Calculated properties

AlSr$_{3}$N$_{3}$(0001) surface (space group P6$_{3}$/m, hexagonal), 10.7 Å thick by PBEsol → computed band gap 0.6 eV
ZnCd$_{2}$STe$_{2}$ (space group P3m1, trigonal) by PET-MAD-S 1.6 (machine-learned potential) → volume 30 Å³/atom
Al$_{6}$NiRh$_{3}$RuIr (space group Fmmm, orthorhombic) by optB86b-vdW (remark: doubtful: it includes the strain energy of another functional's geometry) → formation energy -0.9 eV/atom
CsCl-type caesium iodide(110) surface (space group Pm-3m, cubic), 16.5 Å thick by PBE → mean distance to the nearest neighbour 4.001 Å, distance between the film's outermost nuclei 13.19 Å, shortest distance between two atoms 3.965 Å